HSE06 gives F substituting for O in HfO2 [Pca2_1, orthorhombic] (at the 4a Wyckoff position with 3 Hf + 1 O neighbours, average distance 2.21 Å) a nearest-neighbour F–Hf distance, charge state -1 of 2.20 angstrom and a distance of the F atom from the lattice site, charge -1 of 0.08 angstrom.